DFT results

Task: estimate the r²SCAN+rVV10//rev-vdW-DF2 result for Rh(acac)3/Rh(100) (acac: acetylacetonate) (remark: the same calculation in rev-vdW-DF2 missed its lab check).
Answer: adsorption energy E_ads (negative = bound) -3.71 eV and E_f (vs. Rh(s), CH4(g), H2O(g), H2(g)) 14.93 eV